DFT results

The reaction O-Si(SiCl3)Cl2* + H2O + NH3 → O-Si(SiCl3)Cl(OH)* + NH3·HCl (co-reactant's ligand exchange; following O-H* + Si2Cl6 → O-Si(SiCl3)Cl2* + HCl; the grafted Si is bonded to one O of the surface; SiCl3 = trichlorosilyl) on α-cristobalite SiO2(101) with 4.9 single silanols per nm² (1.63 nm² cell) was studied in RPBE//r²SCAN+rVV10 (remark: not checked against measurements), where its co-adsorption energy, both molecules, before reaction (negative = bound) equals -0.68 eV and its energy change on going from infinitely separated reactants to surface-bound products, before any desorb equals -1.15 eV.